Calculated properties

Calculations on Mn₂CoNi (I4̄m2) with PBEsol (remark: doubtful) yield a longitudinal wave velocity of the polycrystalline aggregate of 6.413 km/s, a polycrystalline transverse sound velocity of 3.797 km/s and a θD from the mean sound velocity of 568.1 K.
With r2SCAN, we obtain for NaSr₄B₃N₆ (Im3̄m) a longitudinal wave velocity of the polycrystalline aggregate of 6.018 km/s, a polycrystalline transverse sound velocity of 3.402 km/s and a θD from the mean sound velocity of 453.9 K.
With PBEsol, we obtain for K₂LiRhF₆ (Fm3̄m) a longitudinal wave velocity of the polycrystalline aggregate of 4.744 km/s, a polycrystalline transverse sound velocity of 2.570 km/s and a θD from the mean sound velocity of 364.1 K.
Calculations on Sr₃AlO (Pm3̄m) with SevenNet-l3i5 (machine-learned potential) yield a longitudinal wave velocity of the polycrystalline aggregate of 4.302 km/s, a polycrystalline transverse sound velocity of 2.421 km/s and a θD from the mean sound velocity of 263.7 K.
Calculations on In₆Ga₂PtO₈ (Fm3̄m) with HSE06 yield a longitudinal wave velocity of the polycrystalline aggregate of 5.457 km/s, a polycrystalline transverse sound velocity of 2.841 km/s and a θD from the mean sound velocity of 385.5 K.
With PBEsol, we obtain for GaAl₄PAs₄ (Imm2) a longitudinal wave velocity of the polycrystalline aggregate of 5.853 km/s, a polycrystalline transverse sound velocity of 3.312 km/s and a θD from the mean sound velocity of 389.7 K.
With PBEsol, we obtain for InAlGa₂P₃Sb (Pm) a longitudinal wave velocity of the polycrystalline aggregate of 5.225 km/s, a polycrystalline transverse sound velocity of 2.929 km/s and a θD from the mean sound velocity of 339.0 K.
With PBEsol, we obtain for MnNi₄Ge (C2/m) a longitudinal wave velocity of the polycrystalline aggregate of 5.748 km/s, a polycrystalline transverse sound velocity of 2.868 km/s and a θD from the mean sound velocity of 430.4 K.